Simulation summary

crystal, method, remark, result
BF(a) + H(a) → HF(a) + B(a) on Mo(321), harmonic transition-state theory on RPBE//rev-vdW-DF2, "only an estimate, as no saddle converged", "base-10 logarithm of the per-site forward rate constant in s⁻¹ at 200 °C and unit coverages -4.9; base-10 logarithm of the per-site forward rate constant in s⁻¹ at 300 °C and unit coverages -1.8; base-10 logarithm of the per-site forward rate constant in s⁻¹ at 400 °C and unit coverages 0.4; log10(k_rev/s⁻¹) at 300 °C, per site at unit coverages 12.6"
"loss of one H atom from adsorbed CH2C(O)CHCHCHC to the Rh(211) surface, leaving CH2C(O)CCHCHC* and H*", harmonic transition-state theory on rev-vdW-DF2, this method missed its lab check on barriers, "base-10 logarithm of the forward reaction rate constant in s⁻¹ at 200 °C 5.4; base-10 logarithm of the forward reaction rate constant in s⁻¹ at 300 °C 6.8; base-10 logarithm of the forward reaction rate constant in s⁻¹ at 400 °C 7.8; log10(k_rev/s⁻¹) at 300 °C, per site at unit coverages 3.6"
ring-opening step cyclo[CCCH(O)CHCH]* -> CCHCHCH(C)O* on the Ru(10-11) surface, harmonic transition-state theory on RPBE//rev-vdW-DF2, the saddle has no imaginary mode on a rigid slab; DFT didn't follow the whole path, "base-10 logarithm of the forward reaction rate constant in s⁻¹ at 200 °C 11.7; base-10 logarithm of the forward reaction rate constant in s⁻¹ at 300 °C 12.1; base-10 logarithm of the forward reaction rate constant in s⁻¹ at 400 °C 12.4; log10(k_−1/s⁻¹), reverse step, T = 300 °C 4.1"